Simulation summary

r2SCAN predicts that tetragonal Ra$_3$SiO$_5$ in I4/mcm has an average Ra Bader charge of 1.60 e, an average Si Bader charge of 3.27 e and an average O Bader charge of -1.62 e.
r2SCAN + spin-orbit coupling gives rhombohedral Cs$_2$Ti(IO$_3$)$_6$ in R-3 a valence-band spin splitting of 0.00 meV, a linear spin-splitting coefficient for holes of 0.00 eV Å, a SOC-induced conduction-band spin splitting of 0.00 meV and a linear spin-splitting coefficient of the conduction band of 0.00 eV Å.